Computed values

Formula; Space group; System; Method; Remark; Result
4H-SiC; -; complex of a C self-interstitial and substitutional Sc on the Si site, 4H polytype, charge -1, Cs symmetry, local vibrational mode: the 3rd highest of 3, mostly of atoms other than the defect's C, in a phonon gap; r2SCAN; its lab check passed, but had no case like this; change in harmonic wavenumber when the defect's carbon-12 atom is replaced by carbon-13 -1.0 cm^-1
Si; -; complex of Te at a substitutional site and C at a substitutional site, charge 0, C3v symmetry, local vibrational mode: the only one, 2-fold degenerate; r2SCAN; -; change in harmonic wavenumber when the defect's carbon-12 atom is replaced by carbon-13 -24.5 cm^-1
corundum (Al₂O₃); -; complex of substitutional Si on the Al site and substitutional C on the Al site, charge +2, C3 symmetry, local vibrational mode: the highest of 2, 2-fold degenerate; r2SCAN; its lab check passed, but had no case like this; change in harmonic wavenumber when the defect's carbon-12 atom is replaced by carbon-13 -41.0 cm^-1
α-quartz SiO₂; P3₂21; complex of substitutional Sn on the Si site and substitutional N on the O site, charge 0, C1 symmetry, local vibrational mode: the only one, mainly a stretch of Si-N, in a phonon gap; r2SCAN; its lab check passed, but had no case like this; "harmonic wavenumber shift Δν for ¹⁵N-for-¹⁴N substitution at the defect's nitrogen atom -22.0 cm^-1; change in harmonic wavenumber when one silicon-28 atom 1.72 Å from the defect's nitrogen is replaced by silicon-30 -7.0 cm^-1"